Computed values

At the r2SCAN-D4//ωB97X-D3(BJ) level, the gas-phase dissociation ReO(OMe) → ReO + OCH3 (remark: not checked against measurements; a ground state's spin is unsure; lacks the spin-orbit correction) shows a bond dissociation energy at 0 K of 4.70 eV.